Calculated properties

Ni4Cd3Al [I4/mmm], on the lattice of Pd4Cd3Al by DFT-PBEsol (remark: doubtful) => Poisson's ratio (Voigt–Reuss–Hill average) 0.314, polycrystalline longitudinal elastic wave velocity vl 3.511 km s⁻¹
Cs2 F6 K1 Mo1 [Fm3̄m] by DFT-PBEsol => Poisson's ratio (Voigt–Reuss–Hill average) 0.306, polycrystalline longitudinal elastic wave velocity vl 3.672 km s⁻¹, polycrystalline transverse sound velocity 1.941 km s⁻¹, elastic Debye temperature θD 241.4 K
rock-salt TiC [Fm-3m] by DFT-r2SCAN => Poisson's ratio (Voigt–Reuss–Hill average) 0.203, polycrystalline longitudinal elastic wave velocity vl 10.32 km s⁻¹, polycrystalline transverse sound velocity 6.295 km s⁻¹, elastic Debye temperature θD 955.3 K; vs experiment: Poisson's ratio 0.191 (NaCl type, 293 K), longitudinal speed of sound 10.12 km/s (ceramic, ultrasonic pulse-echo), transverse speed of sound 6.1 km/s (ceramic, 96% dense, pulse-echo ultrasonic), Debye temperature 845 K (calorimetric, per gram-atom basis, average or preferred value, low-temperature heat capacity)
Cr1 Cs2 F6 Tl1 [Fm3̄m] by DFT-r2SCAN => Poisson's ratio (Voigt–Reuss–Hill average) 0.327, polycrystalline longitudinal elastic wave velocity vl 3.401 km s⁻¹, polycrystalline transverse sound velocity 1.725 km s⁻¹, elastic Debye temperature θD 214.7 K
Br6 Rb2 Se1 [Fm3̄m], keeping the Rb₂SeCl₆ lattice by DFT-PBEsol => Poisson's ratio (Voigt–Reuss–Hill average) 0.316, polycrystalline longitudinal elastic wave velocity vl 3.386 km s⁻¹, polycrystalline transverse sound velocity 1.758 km s⁻¹, elastic Debye temperature θD 194.0 K
Ga4As3P [P-43m] by DFT-PBEsol => Poisson's ratio (Voigt–Reuss–Hill average) 0.242, empirical-model Hv 6.891 GPa, polycrystalline longitudinal elastic wave velocity vl 5.157 km s⁻¹, polycrystalline transverse sound velocity 3.007 km s⁻¹, elastic Debye temperature θD 354.5 K
Zr2I5Br [Amm2], on the lattice of Zr2I5Cl by r2SCAN+D3(BJ) => Poisson's ratio (Voigt–Reuss–Hill average) 0.219
Ba2 Hf1 Mo1 O6 [Fm3̄m] by DFT-PBEsol => Poisson's ratio (Voigt–Reuss–Hill average) 0.271, polycrystalline longitudinal elastic wave velocity vl 6.338 km s⁻¹, polycrystalline transverse sound velocity 3.554 km s⁻¹, elastic Debye temperature θD 494.0 K
B1 Pd6 Zn2 [Fm3̄m] by DFT-PBEsol => Poisson's ratio (Voigt–Reuss–Hill average) 0.368, polycrystalline longitudinal elastic wave velocity vl 4.899 km s⁻¹, polycrystalline transverse sound velocity 2.238 km s⁻¹, elastic Debye temperature θD 313.3 K
fcc Ar [Fm3̄m] by r2SCAN+D3(BJ) => Poisson's ratio (Voigt–Reuss–Hill average) 0.250; vs experiment: Poisson's ratio 0.27 (solid, 60 K, sonic)
antifluorite Li₂Te [Fm3̄m] by DFT-PBEsol => Poisson's ratio (Voigt–Reuss–Hill average) 0.219, polycrystalline longitudinal elastic wave velocity vl 3.863 km s⁻¹, polycrystalline transverse sound velocity 2.317 km s⁻¹, elastic Debye temperature θD 271.1 K
TiB12 [Fm-3m], on the lattice of HfB12 by DFT-r2SCAN => Poisson's ratio (Voigt–Reuss–Hill average) 0.168, polycrystalline longitudinal elastic wave velocity vl 12.66 km s⁻¹, polycrystalline transverse sound velocity 7.996 km s⁻¹, elastic Debye temperature θD 1327 K
Ag2 Br4 Cs1 Tl1 [I222] by DFT-HSE06 => Poisson's ratio (Voigt–Reuss–Hill average) 0.364, polycrystalline longitudinal elastic wave velocity vl 1.470 km s⁻¹, polycrystalline transverse sound velocity 0.679 km s⁻¹, elastic Debye temperature θD 67.46 K
rock-salt BaS by DFT-HSE06 => Poisson's ratio (Voigt–Reuss–Hill average) 0.255, polycrystalline longitudinal elastic wave velocity vl 4.290 km s⁻¹, polycrystalline transverse sound velocity 2.462 km s⁻¹, elastic Debye temperature θD 254.1 K
full-Heusler TiFe₂Si by DFT (LDA) => Poisson's ratio (Voigt–Reuss–Hill average) 0.248, polycrystalline longitudinal elastic wave velocity vl 8.208 km s⁻¹, polycrystalline transverse sound velocity 4.750 km s⁻¹, elastic Debye temperature θD 708.1 K
Al1 Ni4 W1 [F4̄3m] by DFT-r2SCAN (remark: doubtful) => Poisson's ratio (Voigt–Reuss–Hill average) 0.320, polycrystalline longitudinal elastic wave velocity vl 5.936 km s⁻¹, polycrystalline transverse sound velocity 3.053 km s⁻¹, elastic Debye temperature θD 446.8 K
WSi [P213] by DFT-r2SCAN => Poisson's ratio (Voigt–Reuss–Hill average) 0.270, polycrystalline longitudinal elastic wave velocity vl 5.922 km s⁻¹, polycrystalline transverse sound velocity 3.325 km s⁻¹, elastic Debye temperature θD 453.1 K
Mo4 Nb3 Ru2 [P3̄m1] by DFT-PBEsol => Poisson's ratio (Voigt–Reuss–Hill average) 0.328, polycrystalline longitudinal elastic wave velocity vl 6.130 km s⁻¹, polycrystalline transverse sound velocity 3.104 km s⁻¹, elastic Debye temperature θD 415.1 K
W3Sn [Pm-3n] by DFT-PBEsol => Poisson's ratio (Voigt–Reuss–Hill average) 0.306, polycrystalline longitudinal elastic wave velocity vl 4.987 km s⁻¹, polycrystalline transverse sound velocity 2.635 km s⁻¹, elastic Debye temperature θD 344.4 K
LaFe [Cmcm] by DFT-PBEsol (remark: doubtful: it relaxed to a cell whose proportions differ from the given one's by over 8%) => Poisson's ratio (Voigt–Reuss–Hill average) 0.361, polycrystalline longitudinal elastic wave velocity vl 3.022 km s⁻¹, polycrystalline transverse sound velocity 1.408 km s⁻¹, elastic Debye temperature θD 168.1 K
ordered CdTe₀.₇₅S₀.₂₅ [Pm3̄m] by optB88-vdW => Poisson's ratio (Voigt–Reuss–Hill average) 0.305, polycrystalline longitudinal elastic wave velocity vl 3.575 km s⁻¹, polycrystalline transverse sound velocity 1.894 km s⁻¹, elastic Debye temperature θD 209.1 K
Be1 Hg3 S4 [P4̄3m] by DFT-PBEsol => Poisson's ratio (Voigt–Reuss–Hill average) 0.348, polycrystalline longitudinal elastic wave velocity vl 3.762 km s⁻¹, polycrystalline transverse sound velocity 1.814 km s⁻¹, elastic Debye temperature θD 216.5 K, harmonic average of the effective mass of holes over crystal directions 0.889 m_e
Ba4 Co1 [Pm3̄m] by DFT-PBEsol => Poisson's ratio (Voigt–Reuss–Hill average) 0.234, polycrystalline longitudinal elastic wave velocity vl 2.384 km s⁻¹, polycrystalline transverse sound velocity 1.404 km s⁻¹, elastic Debye temperature θD 132.4 K
Hg1 Mo3 [Pm3̄n] by DFT-PBEsol => Poisson's ratio (Voigt–Reuss–Hill average) 0.377, polycrystalline longitudinal elastic wave velocity vl 5.135 km s⁻¹, polycrystalline transverse sound velocity 2.284 km s⁻¹, elastic Debye temperature θD 303.7 K